An O atom (bonded to 2 In and 1 Ga; 3.66 Å from the defect) at an O vacancy (charge 0; the missing O was bonded to 2 In and 2 Ga; nearest metals In at 1.9 Å, Ga at 1.9 Å, Ga at 2.4 Å, In at 2.4 Å and In at 3.6 Å) in In-Ga-Zn oxide (amorphous, 2:3:1 metal atomic ratio) was studied in HSE06 on r²SCAN geometries (remark: such values missed their lab check; a learned potential made the glass), where its C_Q (e²qQ/h) of ¹⁷O equals 6.55 MHz.
Within r²SCAN, an O atom (bonded to 3 Ga; 2.21 Å from the defect) at interstitial H (charge -1; as a hydroxyl; nearest metals In at 2.7 Å, In at 2.9 Å, Ga at 3.1 Å, Ga at 3.2 Å and In at 3.2 Å) in In-Ga-Zn oxide (amorphous, 1:2:1 metal atomic ratio) (remark: such values missed their lab check; a learned potential made the glass; metals trap two of the electrons, and in HSE06 such forms are almost never as stable as charge +1; includes a lasting rearrangement of the glass) is found to have a C_Q (e²qQ/h) of ¹⁷O of 4.88 MHz and an electric field gradient asymmetry parameter of 0.12.
Within LAK on r²SCAN geometries, an O atom (bonded to 4 Zn; 3.96 Å from the defect) at an O vacancy (charge 0; the missing O was bonded to 4 Zn; nearest metals Zn at 1.2 Å, Zn at 1.5 Å, Zn at 2.6 Å, Zn at 3.0 Å and Zn at 3.0 Å) in amorphous indium zinc oxide with an atomic In:Zn ratio of 1:3 (remark: such values missed their lab check; a learned potential made the glass; it may ionize in a larger cell; includes a lasting rearrangement of the glass) is found to have a C_Q (e²qQ/h) of ¹⁷O of -1.57 MHz.
Within HSE06 on r²SCAN geometries, an O atom (bonded to 3 In and 1 Zn at 1.97 to 2.30 Å) in amorphous indium zinc oxide with an atomic In:Zn ratio of 5:1 (defect-free, quenched sample 5) (remark: such values missed their lab check; a learned potential made the glass) is found to have a C_Q (e²qQ/h) of ¹⁷O of -2.18 MHz.